Task: estimate the LDA result for the (1 0 1) surface plane of Ru2Co3Al5 [P4/mmm] (thickness t = 11.3 Å) (remark: doubtful: it includes the strain energy of another functional's geometry).
Answer: surface energy σ 3.08 J m-2

Q: What does LDA give for an atomically thin sheet of Sn3S5Se [P31m] (1 monolayer) (remark: doubtful)?
A: The conduction band minimum below the vacuum level is 5.32 eV.

Task: estimate the r2SCAN result for Ca substituting for Zn (site 2 of 2) in 4H-ZnS [P63mc] (1 in 16).
Answer: cell length a 3.840 Å, cell parameter along the c axis 12.64 Å, average of the 4 shortest interatomic distances from the doping site 2.601 Å and relative variation of the volume per atom 3.074 %

Q: What does HISS give for neutral antisite selenium on the tellurium sublattice (site 3 of 3) in Sr6SeTe5 [C2/m] (36-site supercell)?
A: The computed maximum bandgap in the neighbourhood of the Fermi energy is 2.871 eV and the computed energy gap between occupied and unoccupied states is 2.871 eV.

Task: estimate the PBEsol result for the (1 0 0) surface plane of ZrCoSi [P4/nmm] (thickness t = 9.3 Å).
Answer: surface energy σ 2.53 J m-2

Task: estimate the DD-r2SCANH result for an oxygen substitutional on nitrogen in HgCoC4N4Se4 [P1] (on 1 of 8 sublattice sites).
Answer: computed energy gap between occupied and unoccupied states 1.483 eV, total magnetic moment per cell 5 μ_B and maximum local spin moment 2.580 μ_B

Task: estimate the PET-OMat-S (machine-learned potential) result for Co6TiSi4 [P-6m2].
Answer: cell volume per atom 11.7 Å^3/atom

Task: estimate the r2SCAN+rVV10 result for Cu2CrS4 [P-42m] (remark: doubtful).
Answer: harmonic average of the effective mass of holes over crystal directions 0.771 m_e

Task: estimate the r2SCAN result for Eu4NiPtCu2Al8 [Cm].
Answer: formation energy -0.57 eV/atom

Q: What does BEEF-vdW give for akimotoite (magnesium metasilicate)?
A: The computed maximum bandgap in the neighbourhood of the Fermi energy is 6.429 eV and the computed energy gap between occupied and unoccupied states is 6.429 eV.
When MgSiO3 (enstatite, Pbca) is measured, the band gap is 8.8 eV (300 K, normal-incidence specular reflectance).

Q: What does r2SCAN+D3(BJ)-ATM give for Zn substituting for Hg in Mg3HgSe4 [Pmn21] (1 in 4)?
A: The substitution energy E_sub is -1.12 eV.

Task: estimate the PBEsol result for Ni2CoCu5Al8 [Amm2].
Answer: density of states within about 0.4 eV of the Fermi energy 0.250 states/eV per atom and ΔE_mix vs. Cmmm NiCu3Al4 and Cmmm NiCo3Al4 -18.62 meV atom⁻¹

Q: What does r2SCAN give for Ga substituting for Si in Mg2SiO4 [P-3m1] (1 in 6)?
A: The substitution energy E_sub is 5.91 eV.

Q: What does TASK give for copper stannate (CuSnO3) [R-3]?
A: The density of states within about 0.4 eV of the Fermi energy is 0.468 states/eV per atom, the spin polarisation in the vicinity of the Fermi level is -99.92 % and the maximum local spin moment is 0.666 μ_B.

Q: What does HISS give for the (0 1 0) surface plane of Y2ScN3 [Immm] (thickness t = 4.8 Å)?
A: The computed energy gap is 2.14 eV.

Q: What does SevenNet-0 (machine-learned potential) give for a neutral cobalt-site vacancy in Fe3Co [I4/mmm] (Fe-rich limit, 32-atom supercell)?
A: The E_f is 1.37 eV.